Calculated properties

formula	system	functional	remark	result
bcc-Mo(110)/O/bcc-Mo(110) with an interfacial O areal density of 21.4 nm⁻²	layers listed bottom to top, close-packed directions aligned	PBEsol	the same calculation in r2SCAN missed its lab check; an idealized interface; the parted faces rebuild; a lower structure may exist	work of separation along the weakest cleavage plane 1.49 J m⁻²
Σ3 [1-10]((7 7 -11)/(-5 -5 13)) asymmetric tilt GB of fcc Al	-	PBEsol	not checked against measurements	work of separation 1.80 J m⁻²
the Σ9 (221)[1-10] symmetric tilt grain boundary in bcc Fe	-	RPBE	not checked against measurements	work of separation 3.12 J m⁻²
Os₂Al₃-type Ru₂Al₃(110)/8 O atoms per nm²/Os₂Al₃-type Ru₂Al₃(110) junction	layers listed bottom to top, close-packed directions aligned	RPBE	the same calculation in r2SCAN missed its lab check; an idealized interface; a lower structure may exist	work of separation along the weakest cleavage plane 2.00 J m⁻²
(41-54) twin in hcp Ru	-	RPBE	not checked against measurements	work of separation 3.80 J m⁻²
Σ51 (117)[1-10] symmetric tilt grain boundary in rock-salt ZrN	-	PBEsol	not checked against measurements; the cut leaves faces that lie above the crystal's plain ones	work of separation 2.44 J m⁻²
Σ = 99 (557) symmetric [1-10] tilt boundary in fcc Rh	-	r2SCAN	not checked against measurements	work of separation 3.72 J m⁻²
(50-52) twin in WC-type MoP	-	RPBE	not checked against measurements; a lower structure may exist; the cut leaves faces that lie above the crystal's plain ones; may depend on the cell's size	work of separation 2.79 J m⁻²
Σ33 [11-2](714) symmetrical tilt grain boundary in body-centered cubic niobium	-	r2SCAN	not checked against measurements	work of separation 3.57 J m⁻²
Σ13 (431)[-111] symmetric tilt grain boundary in rock-salt MgO	-	r2SCAN	not checked against measurements	work of separation 1.85 J m⁻²
the Σ3 (110)/(114)[1-10] asymmetric tilt grain boundary in fcc Ir	-	PBEsol	not checked against measurements	work of separation 5.45 J m⁻²
the Σ25 (430)[001] symmetric tilt grain boundary in fcc Ag	-	PBEsol	not checked against measurements; may depend on the cell's size	work of separation 1.98 J m⁻²
Σ3 [1-10]((110)/(114)) asymmetric tilt GB of fcc Cu	-	r2SCAN	not checked against measurements	work of separation 3.24 J m⁻²
Σ5 (310)[001] symmetric tilt grain boundary in rutile SnO2	-	r2SCAN	not checked against measurements	work of separation 1.94 J m⁻²
Σ83 (735)[11-2] symmetric tilt grain boundary in CsCl-type RhAl	-	r2SCAN	not checked against measurements	work of separation 3.05 J m⁻²
(33-64) twin in WC-type TaN	-	r2SCAN	not checked against measurements; a lower structure may exist; the cut leaves faces that lie above the crystal's plain ones	work of separation 4.15 J m⁻²